Calculated properties

H-passivated Si(001)-2×1, reaction SiH3CH3(g) + H* → SiH2CH3* + H2(g) (exchange with a surface group; the two bonds swap partners) at a surface Si atom, 2.36 nm² surface cell | r²SCAN+rVV10 (remark: not checked against measurements) | energy barrier relative to the adsorbed reactants 2.43 eV | TS energy relative to isolated reactants 2.20 eV | reverse activation barrier Ea,r with respect to the adsorbed products 2.44 eV | overall barrier for reaction and desorption, taken as the largest uphill energy difference from any earlier to any later state 2.43 eV
hydroxylated (101) surface of α-cristobalite SiO2, 4.9 OH nm⁻², all single silanols, reaction O-SiHCl2* + H2O + H2O → O-SiHCl(OH)* + HCl + H2O (co-reactant's ligand exchange; following O-H* + SiHCl3 → O-SiHCl2* + HCl; the grafted Si is bonded to one O of the surface), surface cell area 1.63 nm² | r²SCAN+rVV10 (remark: this method missed its lab check on barriers; a higher saddle may lie on the way) | activation barrier relative to the adsorbed state 0.61 eV | ETS relative to separated reactants -0.75 eV | Eb,rev referenced to the adsorbed products 0.48 eV | energetic span of the reaction path, desorption included (largest rise from any state to a later one) 1.00 eV